{"formula": "In2NpSbO8", "sg": "Cmmm", "xc": "r²SCAN", "principal component of the electric field gradient at the indium site [×10²¹ V/m²]": 4.16, "asymmetry parameter η of the In EFG tensor": 0.03, "size of the In NMR quadrupolar coupling C_Q [MHz]": 77.7, "highest In NQR frequency [MHz]": 12.9, "principal component of the electric field gradient at the antimony site [×10²¹ V/m²]": -8.66, "asymmetry parameter η of the Sb EFG tensor": 0.67}
{"formula": "Ag5AsO6", "sg": "C2/m", "xc": "r²SCAN", "net magnetic moment μ [Bohr magnetons per atom]": 0.00}
{"formula": "RaAgO2", "sg": "P4/mmm", "xc": "r²SCAN", "E_form [eV atom⁻¹]": -1.51}
{"formula": "ordered Ba0.8Ca0.2Mg", "sg": "#123", "xc": "r²SCAN", "Ba 5p PDOS per atom integrated over occupied states": 6.0, "barium 5p band centre (filled states only, Fermi level at zero) [eV]": -14.24}
{"formula": "Pd7AsP2", "sg": "#139", "xc": "r²SCAN", "E_form [eV atom⁻¹]": -0.40}
{"formula": "RhPt8 intermetallic", "sg": "#139", "xc": "r²SCAN", "unscreened free-carrier plasma energy ħω_p [eV]": 7.34, "minimum Drude plasma frequency over polarization directions [eV]": 7.28, "plasmonic figure of merit −ε′/ε″ at 633 nm": 0.87, "solar absorptance α_s (opaque) [%]": 22, "daylight transmission at 10 nm thickness [%]": 16, "hyperbolic bandwidth [eV]": 0.00}
{"formula": "Rh2Ga9 intermetallic", "sg": "#7", "xc": "r²SCAN", "Fermi-level DOS projected onto Rh 4d orbitals (per eV per Rh atom)": 0.19, "Fermi-level DOS projected onto Ga 4s orbitals (per eV per Ga atom)": 0.048, "Fermi-level DOS projected onto Ga 4p orbitals (per eV per Ga atom)": 0.17}
{"formula": "ZnTiN2 (zinc titanium nitride)", "sg": "#122", "xc": "r²SCAN", "m_n* parallel to the (001) plane [m0]": 0.71, "electron effective mass along c [m0]": 0.86}